Simulation summary

crystal; system; method; remark; initial-state contribution to the O 1s binding energy shift from the average over O atoms in the defect-free film [eV]; initial-state O 1s core-level binding energy shift relative to the same atom in the defect-free structure [eV]
a-InGaZnO₄ at a low density of 5.24 g/cm³; "O atom (bonded to 1 In, 1 Ga and 1 Zn; 2.51 Å from the defect) at interstitial H (charge -1; as a hydroxyl; nearest metals Ga at 2.6 Å, In at 2.7 Å, In at 2.7 Å, In at 2.9 Å and Zn at 3.0 Å)"; DFT-r2SCAN; "not checked against measurements; a learned potential made the glass; metals trap two of the electrons, and in HSE06 such forms are almost never as stable as charge +1; includes a lasting rearrangement of the glass; without the cell's charged background, about 0.2 eV higher per unit of positive charge; with the core hole its sign may differ"; -0.31; -0.02